Computed values

compound & case & functional & remark & isotropic part of the ¹¹⁵In hyperfine tensor [MHz] & smallest-magnitude principal value of the ¹¹⁵In hyperfine tensor [MHz] & ¹¹⁵In A-tensor principal value (middle by absolute value) [MHz] & strongest principal hyperfine coupling to the indium-115 nucleus [MHz] \\
\hline
InGaZnO₄ (amorphous) & In atom (neighbours O at 2.06, 2.08, 2.16, 2.28 and 2.38 Å; H at 2.35 Å; nearest metal Zn at 3.18 Å; 2.35 Å from the defect) at interstitial H (charge 0; as H on metal; nearest metals Zn at 1.7 Å, Zn at 1.8 Å, In at 2.4 Å, Zn at 2.5 Å and In at 3.2 Å) & DFT-r2SCAN & a learned potential made the glass; this method's Ga and In couplings were 30 to 70% too small in two measured radicals; the isotropic part lacks core polarization; this form is never the stable one in HSE06 & -110 & -107 & -111 & -113 \\